Calculations on Ga$_{8}$Tc$_{3}$Y$_{3}$ (No. 71) with DFT-r2SCAN yield a formation energy of -0.53 eV atom⁻¹.
Calculations on Zn$_{2}$Ca$_{2}$Cs$_{2}$Te$_{7}$ (No. 12) with r2SCAN+rVV10 yield a formation energy of -1.07 eV atom⁻¹.